1. BiGdSe₃ [R3m, no. 160]: r2SCAN+rVV10, without spin-orbit coupling, averaged at 300 K, over all directions mean hole effective mass mh* 0.89 m_0
2. BaSiN2 [Cmce]: r2SCAN, averaged at 300 K, over all directions mean hole effective mass mh* 0.98 m_0